First-principles data

With LAK on r2SCAN geometries, we obtain for a Zn atom (bonded to 4 O; 3.79 Å from the defect) at an O vacancy holding one H (charge +1; as H on metal; the missing O was bonded to 1 In, 2 Ga and 1 Zn; nearest metals Ga at 1.8 Å, Zn at 1.9 Å, In at 2.6 Å, Ga at 2.9 Å and Ga at 3.3 Å) in amorphous InGaZnO_x (In/Ga/Zn molar ratio 1/3/6) (remark: such values missed their lab check; a learned potential made the glass; includes a lasting rearrangement of the glass) a ⁶⁷Zn quadrupolar coupling constant C_Q of 19.7 MHz.